formula; symmetry; case; method; remark; result
Cs2Cr4O9; P42/m; -; DFT-r2SCAN; -; magnetic moment 0.53 Bohr magnetons per atom
La3YFe4O12; No. 229; -; DFT-PBEsol; -; magnetic moment 0.55 Bohr magnetons per atom
ScGaN2; No. 156; at p = 3 GPa; DFT-PBE; -; "a-axis length 3.371 Å; cell parameter along the c axis 5.255 Å; density 4.583 g/cm^3; average nearest-neighbour interatomic distance 1.994 Å; ⟨d_NN⟩ (Ga site, 4-fold coordination) 2.006 Å"
SnGe; No. 186; -; GFN1-xTB (tight binding); without LO-TO splitting; maximum zone-center phonon frequency (no LO-TO splitting) 236 1/cm
Ti2SiGe; No. 10; under biaxial strain of +1.5% in the (001) plane; DFT-r2SCAN; -; DOS within ~0.2 eV of E_F 0.500 states/eV per atom
Heusler LuCu2In; Fm-3m; -; vdW-DF-cx; -; lowest Γ-point phonon frequency excluding acoustic modes (imaginary reported as negative) 123.0 1/cm
Eu2HgCd; No. 225; in the unit cell of Eu2HgIn; DFT-PBEsol; -; "mean Fermi speed 2.914 10⁵ m/s; maximum site-projected spin moment 6.778 μ_B"
Cd4SnSiO8; No. 216; -; DFT-PBE; -; volume per atom 13.4 Å^3/atom